| Crystal | System | Functional | Remark | Result |
|---|---|---|---|---|
| low-density amorphous structure of InGaZnO4 at 5.24 grams per cubic centimetre | In atom (neighbours O at 2.06, 2.13, 2.28, 2.32 and 2.48 Å; H at 1.80 Å; nearest metal Ga at 3.01 Å; 1.8 Å from the defect) at interstitial H (charge -1; as H on metal; nearest metals In at 1.8 Å, Zn at 2.7 Å, Zn at 2.7 Å, Ga at 2.9 Å and Ga at 3.3 Å) | LAK ΔSCF on r2SCAN geometries | not checked against measurements; a learned potential made the glass; usually not the lowest form at this charge; without the cell's charged background, about 0.2 eV higher per unit of positive charge | core-level In 3d binding-energy shift (relative to its element's mean in the defect-free film) -0.45 eV |
| a-InGaZnO (In:Ga:Zn = 1:3:2) | In atom (with a share of the trapped electrons; neighbours O at 2.15, 2.22, 2.23 and 2.36 Å; nearest metal Zn at 2.52 Å; 2.73 Å from the defect) at an O vacancy holding one H (charge -1; as H on metal; the missing O was bonded to 1 In, 1 Ga and 2 Zn; nearest metals Ga at 1.5 Å, Zn at 1.9 Å, Zn at 2.6 Å, In at 2.7 Å and Ga at 3.6 Å) | r2SCAN ΔSCF | not checked against measurements; a learned potential made the glass; it may ionize in a larger cell; metals trap two of the electrons, and in HSE06 such forms are almost never as stable as charge +1; without the cell's charged background, about 0.2 eV higher per unit of positive charge | core-level In 3d binding-energy shift (relative to its element's mean in the defect-free film) -0.79 eV |
| amorphous In-Ga-Zn oxide (In:Ga:Zn = 2:1:1) | In atom (with a share of the trapped electrons; neighbours O at 2.10, 2.27 and 2.53 Å; nearest metal Zn at 2.60 Å; 3.08 Å from the defect) at interstitial H (charge -1; as a hydroxyl; nearest metals In at 2.6 Å, In at 2.6 Å, Ga at 2.6 Å, In at 3.0 Å and In at 3.1 Å) | HSE06 ΔSCF on r2SCAN geometries | not checked against measurements; a learned potential made the glass; it may ionize in a larger cell; metals trap two of the electrons, and in HSE06 such forms are almost never as stable as charge +1; includes a lasting rearrangement of the glass; without the cell's charged background, about 0.2 eV higher per unit of positive charge | core-level In 3d binding-energy shift (relative to its element's mean in the defect-free film) -0.59 eV |
| a-InGaZnO (In:Ga:Zn = 3:1:1) | In atom (neighbours O at 2.07, 2.16, 2.17 and 2.19 Å; H at 1.85 Å; nearest metal In at 3.13 Å; 1.85 Å from the defect) at an O vacancy holding two H (charge 0; as two H on metals; the missing O was bonded to 3 In; nearest metals In at 2.0 Å, In at 2.2 Å, In at 2.5 Å, Zn at 2.6 Å and In at 3.6 Å) | r2SCAN ΔSCF | not checked against measurements; a learned potential made the glass | core-level In 3d binding-energy shift (relative to its element's mean in the defect-free film) 0.45 eV |
| non-crystalline Al2O3 layer over a non-crystalline In3GaZn2O8 underlayer | In atom (bonded to 4 O at 2.03 to 2.12 Å; 3.5 Å from the defect's centre; 4.9 Å into the amorphous In3GaZn2O8 from the interface) at an O vacancy with added 2 H (charge +2; 2.0 Å into the amorphous In3GaZn2O8 from the interface) in a stack | r2SCAN ΔSCF on HSE06 geometries | atoms' shifts narrowly missed their lab check; one small model of the interface; includes a wider rearrangement of the stack; the passivant doesn't stay bonded at the defect | core-level In 3d binding-energy shift (relative to the mean line inside the amorphous In3GaZn2O8 without the defect) 0.86 eV |
| a-InGaZnO (In:Ga:Zn = 5:1:6) | In atom (with a share of the trapped electrons; neighbours O at 2.10, 2.12 and 2.15 Å; nearest metal Zn at 2.91 Å; 3.0 Å from the defect) at interstitial H (charge -1; as a hydroxyl; nearest metals In at 2.5 Å, In at 2.6 Å, Zn at 2.6 Å, Zn at 2.7 Å and In at 2.9 Å) | LAK ΔSCF on r2SCAN geometries | not checked against measurements; a learned potential made the glass; it may ionize in a larger cell; metals trap two of the electrons, and in HSE06 such forms are almost never as stable as charge +1; includes a lasting rearrangement of the glass; without the cell's charged background, about 0.2 eV higher per unit of positive charge | core-level In 3d binding-energy shift (relative to its element's mean in the defect-free film) -0.35 eV |
| amorphous In-Ga-Zn oxide (In:Ga:Zn = 3:2:1) | In atom (neighbours O at 2.10, 2.16, 2.17 and 2.21 Å; H at 1.81 Å; nearest metal In at 3.26 Å; 1.81 Å from the defect) at an O vacancy holding two H (charge 0; as two H on metals; the missing O was bonded to 2 In, 1 Ga and 1 Zn; nearest metals Zn at 1.9 Å, Ga at 2.1 Å, In at 2.5 Å, In at 3.1 Å and In at 3.6 Å) | r2SCAN ΔSCF | not checked against measurements; a learned potential made the glass | core-level In 3d binding-energy shift (relative to its element's mean in the defect-free film) -0.22 eV |
| non-crystalline Al2O3 layer over a non-crystalline InGaZnO4 underlayer | In atom (bonded to 4 O at 2.06 to 2.12 Å; 2.5 Å from the defect's centre; 0.4 Å into the amorphous Al2O3 from the interface) at an O vacancy (charge +2; 2.0 Å into the amorphous Al2O3 from the interface) in a stack | HSE06 ΔSCF | atoms' shifts narrowly missed their lab check; one small model of the interface; includes a wider rearrangement of the stack; not converged with the cell's size | core-level In 3d binding-energy shift (relative to the same atom without the defect) 0.59 eV |
| amorphous ternary oxide containing indium and gallium in a mole ratio of 3 to 1 | In atom (with a share of the trapped electrons; neighbours O at 2.12, 2.13, 2.27, 2.48 and 2.52 Å; nearest metal In at 2.98 Å; 3.8 Å from the defect) at interstitial H (charge -1; as a hydroxyl; nearest metals In at 2.6 Å, In at 2.8 Å, In at 2.8 Å, In at 2.9 Å and Ga at 3.0 Å) | LAK ΔSCF on r2SCAN geometries | not checked against measurements; a learned potential made the glass; the structure isn't a minimum in HSE06; it may ionize in a larger cell; metals trap two of the electrons, and in HSE06 such forms are almost never as stable as charge +1; includes a lasting rearrangement of the glass; without the cell's charged background, about 0.2 eV higher per unit of positive charge | core-level In 3d binding-energy shift (relative to its element's mean in the defect-free film) -0.26 eV |
| a-InGaZnO (In:Ga:Zn = 1:3:6) | In atom (neighbours O at 2.10, 2.12, 2.16, 2.19 and 2.35 Å; nearest metal Ga at 2.87 Å; 3.74 Å from the defect) at an O vacancy (charge +2; the missing O was bonded to 2 Ga and 1 Zn; nearest metals Ga at 1.8 Å, Zn at 2.0 Å, Ga at 2.7 Å, Zn at 3.0 Å and Zn at 3.5 Å) | LAK ΔSCF on r2SCAN geometries | not checked against measurements; a learned potential made the glass; includes a lasting rearrangement of the glass; without the cell's charged background, about 0.2 eV higher per unit of positive charge | core-level In 3d binding-energy shift (relative to its element's mean in the defect-free film) 0.55 eV |
| amorphous In2O3 | In atom (neighbours O at 2.05, 2.13, 2.16, 2.17 and 2.37 Å; H at 1.93 Å; nearest metal In at 3.03 Å; 1.93 Å from the defect) at interstitial H (charge -1; as H on metal; nearest metals In at 1.9 Å, In at 2.0 Å, In at 2.9 Å, In at 3.0 Å and In at 3.2 Å) | HSE06 ΔSCF on r2SCAN geometries | not checked against measurements; a learned potential made the glass; usually not the lowest form at this charge; without the cell's charged background, about 0.2 eV higher per unit of positive charge | core-level In 3d binding-energy shift (relative to its element's mean in the defect-free film) -0.54 eV |
| a-InGaZnO (In:Ga:Zn = 2:1:2) | In atom (with a share of the trapped electrons; neighbours O at 2.16, 2.26, 2.28, 2.34 and 2.65 Å; nearest metal Ga at 2.59 Å; 4.85 Å from the defect) at interstitial H (charge -1; as a hydroxyl; nearest metals Zn at 2.3 Å, Ga at 2.5 Å, Ga at 2.5 Å, Zn at 2.6 Å and Zn at 2.8 Å) | LAK ΔSCF on r2SCAN geometries | not checked against measurements; a learned potential made the glass; metals trap two of the electrons, and in HSE06 such forms are almost never as stable as charge +1; without the cell's charged background, about 0.2 eV higher per unit of positive charge | core-level In 3d binding-energy shift (relative to its element's mean in the defect-free film) -0.11 eV |
| Al2O3/In0.5Ga0.5As(110) | In atom (bonded to 4 As at 2.61 to 2.62 Å; 7.1 Å into the In0.5Ga0.5As from the interface) in a stack | PBEsol ΔSCF on HSE06 geometries | atoms' shifts narrowly missed their lab check; one small model of the interface; the alloy is an ordered stand-in | core-level In 3d binding-energy shift (relative to the mean line inside the In0.5Ga0.5As) 0.03 eV; initial-state part of the In 3d shift (relative to the mean line inside the In0.5Ga0.5As) 0.03 eV; final-state (screening) part of the In 3d shift (relative to the mean line inside the In0.5Ga0.5As) 0.00 eV |
| amorphous In-Ga-Zn oxide (In:Ga:Zn = 10:1:1) | In atom (neighbours O at 2.05, 2.15, 2.16 and 2.18 Å; H at 1.84 Å; nearest metal In at 3.21 Å; 1.84 Å from the defect) at interstitial H (charge -1; as H on metal; nearest metals In at 1.8 Å, In at 1.9 Å, Ga at 3.1 Å, Ga at 3.3 Å and In at 3.3 Å) | r2SCAN ΔSCF | not checked against measurements; a learned potential made the glass; usually not the lowest form at this charge; includes a lasting rearrangement of the glass; without the cell's charged background, about 0.2 eV higher per unit of positive charge | core-level In 3d binding-energy shift (relative to its element's mean in the defect-free film) -0.16 eV |
| a-InGaZnO (In:Ga:Zn = 4:2:3) | In atom (with a share of the trapped electrons; neighbours O at 2.24, 2.24, 2.26 and 2.32 Å; nearest metal Zn at 2.72 Å; 2.08 Å from the defect) at an O vacancy (charge 0; the missing O was bonded to 3 In and 1 Zn; nearest metals Zn at 1.8 Å, In at 2.1 Å, In at 2.6 Å, In at 2.7 Å and Ga at 3.1 Å) | HSE06 ΔSCF on r2SCAN geometries | not checked against measurements; a learned potential made the glass | core-level In 3d binding-energy shift (relative to its element's mean in the defect-free film) -0.46 eV |
| Si | In_Si–Va_Si, charge +1, atom: In with 6 Si at 2.88 Å, part of the defect | HSE06 ΔSCF on r2SCAN geometries | such values missed their lab check, which had only other elements; one k-point can split like atoms by about 0.3 eV; less sure, as charge may have moved towards the hole | core-level In 3d binding-energy shift (relative to In on Si's site at charge -1) 1.49 eV |